EAM (force field) gives FeCoNi2 [I-4m2] (remark: without LO-TO splitting) a highest zone-center phonon frequency of 313 cm-1.

DFT (PBE) predicts that AgBiO$_2$ [R-3m] (+1.5% biaxial strain in the (0001) plane, other dimensions held) has a hole mass (harmonic mean over directions) of 1.585 m_e.